With r²SCAN+rVV10, we obtain for Fddd TiGe$_2$ (111)/Pnma LaScO$_3$ (111) (remark: this method failed a lab check: work of separation) a work of separation of 0.99 J m⁻².
Calculations on a Pnma GdGaO$_3$ (110)/R$\bar{3}$ ZnPtF$_6$ (01$\bar{1}$2) junction with r²SCAN+rVV10 with HSE06 band edges (remark: 4f levels left out) yield an E$_v$(GdGaO$_3$) - E$_v$(ZnPtF$_6$) of 0.28 eV and an E$_c$(GdGaO$_3$) - E$_c$(ZnPtF$_6$) of 1.83 eV.
Calculations on P6$_3$/mmc WSe$_2$ (0001)/R$\bar{3}$m CdCN$_2$ (01$\bar{1}$2) with r²SCAN+rVV10 yield a work of separation of 0.37 J m⁻², a minimum distance across the interface d$_{min}$ of 3.11 angstrom and an interfacial dipole energy of -0.09 eV.
With r²SCAN+rVV10 with HSE06 band edges, we obtain for Pt (111) bonded to Sr-terminated SrHfO$_3$ (101) (orthorhombic perovskite type) an electron barrier height of 3.11 eV.
With HSE06 with spin–orbit coupling, we obtain for the junction between InP and InAsP (P fraction 0.5625), pseudomorphic on In$_{0.5625}$Ga$_{0.4375}$As(001) an E$_c$(InAs$_{0.4375}$P$_{0.5625}$) - E$_c$(InP) of -0.196 eV, an E$_v$(InP) - E$_v$(InAs$_{0.4375}$P$_{0.5625}$) of -0.275 eV, a calculated E$_g$(InP) of 1.365 eV and a calculated E$_g$(InAs$_{0.4375}$P$_{0.5625}$) of 0.894 eV.
Calculations on F-43m CuCl(111)A on P-3m1 SnSe2(0001) with r²SCAN+rVV10 with HSE06 band edges yield an E$_v$(CuCl) - E$_v$(SnSe$_2$) of 0.17 eV and an E$_c$(CuCl) - E$_c$(SnSe$_2$) of 1.27 eV.
With r2SCAN, we obtain for Pd on top of AlP (001) an energy per unit interface area of -1.43 J m⁻².
Calculations on R$\bar{3}$m YOF (0001) contacted by P4$_2$/mnm TaO$_2$ (100) with r²SCAN+rVV10 with HSE06 band edges (remark: this method failed a lab check: a barrier's change between two metals on one substrate) yield an electron barrier height of 1.96 eV and a hole barrier height of 4.70 eV.
Calculations on the junction between GaAsP (P fraction 0.8125) and AlP, pseudomorphic on GaAs$_{0.1875}$P$_{0.8125}$(001) with HSE06 with spin–orbit coupling yield an E$_c$(AlP) - E$_c$(GaAs$_{0.1875}$P$_{0.8125}$) of -0.617 eV, an E$_v$(GaAs$_{0.1875}$P$_{0.8125}$) - E$_v$(AlP) of 0.726 eV, a calculated E$_g$(GaAs$_{0.1875}$P$_{0.8125}$) of 2.120 eV and a calculated E$_g$(AlP) of 2.229 eV.
Calculations on Fm$\bar{3}$m MgO (100)/Fm$\bar{3}$m Au (100) with r²SCAN+rVV10 (remark: an idealized interface; this method failed its lab check) yield a relaxed-ion inverse interface capacitance of -1.1 m²/F and a static EOT adder with relaxed ions of -0.4 angstrom.
Calculations on NiSi$_2$(001) film on Si(001) substrate, Ti on the Ni site at the interface (incorporated dose: 1.69x10^14 at/cm2) with r2SCAN (remark: another sort of site lies lower; an idealized interface; this method failed its lab check) yield an energy of segregation to the interface from within NiSi$_2$ of -0.06 eV and an electron Schottky barrier height shift, doped minus undoped of -0.05 eV.
Calculations on P$\bar{3}$m1 PtTe$_2$ (0001)/Pm$\bar{3}$m FeNi$_3$ (110) with r²SCAN+rVV10 yield a work of separation of 2.11 J m⁻², a minimum distance across the interface d$_{min}$ of 2.48 angstrom and a work function of PtTe$_2$ minus that of FeNi$_3$ of 0.04 eV.